Computed values

compound & space group & system & theory & remark & result \\
\hline
cubic terbium zirconium oxide Tb$_{2}$Zr$_{2}$O$_{7}$ & #227 & - & DFT-r2SCAN & - & shear modulus 98 GPa; modulus of elasticity 250 GPa \\
MgZn2Se3 & Imm2 & - & DFT-HSE06 & - & net magnetic moment μ 0.00 Bohr magnetons per atom \\
orthorhombic La-Ir-Pb compound La$_{5}$IrPb$_{2}$ (010) surface & #55 & - & r2SCAN+rVV10 & - & surface energy per unit area 1.00 J/m^2 \\
ZrTi2Ga4 & I4/mmm & (101) surface, slab: large & RPBE & - & adsorption energy of atomic fluorine at the GGA-RPBE level -1.577 eV \\
monoclinic thallium lead telluride Tl$_{2}$Pb$_{2}$Te$_{3}$ & #15 & - & r2SCAN+rVV10 & - & atomic volume 36.4 Å3/atom \\
zinc-blende SnC & - & - & r2SCAN+rVV10 & - & computed minimum direct band gap 1.00 eV \\
orthorhombic ordered Ta$_{0.2}$Nb$_{0.8}$C & #71 & - & DFT-r2SCAN & - & hydrogen adsorption energy calculated with the r²SCAN functional 0.01 eV \\
Ca2Al2O5 & Ima2 & (011) surface & DFT-r2SCAN & may be polar & surface energy per unit area 1.70 J/m^2 \\
monoclinic Ge$_{2}$SiSe$_{6}$ (10$\bar{1}$) surface & #15 & - & band alignment in G0W0 (on r2SCAN's bands) & about 0.4 eV less on a face of like energy & quasiparticle ionisation energy (IE) from G_0W_0 7.12 eV; G0W0 electron affinity 4.56 eV; one-shot GW hole barrier ΔE$_{v}$ from TiO$_{2}$ (rutile) -1.05 eV; minimum band offset relative to rutile TiO$_{2}$ (G0W0) -1.05 eV \\
orthorhombic tin telluride SnTe & #62 & - & r2SCAN+rVV10 & - & net magnetic moment μ 0.00 Bohr magnetons per atom \\
hexagonal BaMgBO$_{3}$F & #174 & - & DFT-HSE06 & - & net magnetic moment μ 0.00 Bohr magnetons per atom \\
orthorhombic scandium ruthenium germanide ScRuGe$_{2}$ & #55 & - & DFT-r2SCAN & - & K$_{0}$ 147 GPa \\